Simulation summary

Q: What does r²SCAN+rVV10 give for LiPo4Te3 (space group Pm-3m)?
A: The cell volume per atom is 33.2 Å3/atom.

Task: estimate the AMSET without the carriers' screening of phonons (r²SCAN's bands fitted to HSE06's, with spin-orbit coupling) result for CuAu3Ga2Al2Te8 (space group P-4) (temperature: 600, bands: hse06, carriers: holes, doping: 19).
Answer: Seebeck coefficient calculated with AMSET at 600 K and a hole concentration of 10¹⁹ cm⁻³ 355 uV/K, peak thermoelectric power factor (PF) for holes calculated with AMSET at 600 K 17.3 μW/(cm K²), maximum p-type power factor along the best axis at 600 K from AMSET 18.3 μW/(cm K²), p-type power factor anisotropy at 600 K (AMSET, best-axis peak over worst-axis value at the same doping) 1.2 and figure of merit zT at 600 K and optimal hole doping, using an assumed value of κl 0.69